{"formula": "baddeleyite-type hafnium dioxide", "case": "S–Si complex (SO–SiHf), charge -1, spin 1/2, on the O site with 4 Hf at a mean 2.20 Å, about C1 symmetry, nucleus: O with 1 Si at 1.70 Å and 2 Hf at 2.12 to 2.13 Å, 1.7 Å from the atom with the most spin", "xc": "HSE06", "remark": "this charge is never the stable one", "isotropic ¹⁷O hyperfine coupling a [MHz]": -57.3, "axial ¹⁷O hyperfine coupling b (A∥ = a + 2b) [MHz]": -7.05, "quadrupole coupling eQVzz/h of ¹⁷O [MHz]": 2.50, "field-gradient asymmetry η": 0.76, "net spin on the atom (in its Voronoi cell) [electrons]": 0.050, "net s spin on the atom (in its PAW sphere) [electrons]": 0.006}
{"formula": "monoclinic ZrO2", "sg": "P21/c", "case": "C on O's site next to Si on Zr's site, charge -1, spin 1/2, on the O site with 4 Zr at a mean 2.21 Å, about C1 symmetry, nucleus: O with 3 Zr at 2.07 to 2.13 Å, 2.58 Å from the atom with the most spin", "xc": "HSE06", "remark": "this charge is never the stable one", "isotropic ¹⁷O hyperfine coupling a [MHz]": -27.2, "axial ¹⁷O hyperfine coupling b (A∥ = a + 2b) [MHz]": -11.5, "quadrupole coupling eQVzz/h of ¹⁷O [MHz]": 1.51, "field-gradient asymmetry η": 0.54, "net spin on the atom (in its Voronoi cell) [electrons]": 0.072, "net s spin on the atom (in its PAW sphere) [electrons]": 0.003}
{"formula": "alpha-aluminium oxide", "case": "Au-for-Al substitution (AuAl), charge 0, spin 1, about C3 symmetry, nucleus: O with 4 Al at 1.83 to 2.00 Å, 4.21 Å from the atom with the most spin, mean of 3 alike", "xc": "PBEsol on HSE06 geometries", "isotropic ¹⁷O hyperfine coupling a [MHz]": -3.03, "axial ¹⁷O hyperfine coupling b (A∥ = a + 2b) [MHz]": -1.06, "quadrupole coupling eQVzz/h of ¹⁷O [MHz]": 2.01, "net spin on the atom (in its Voronoi cell) [electrons]": 0.012}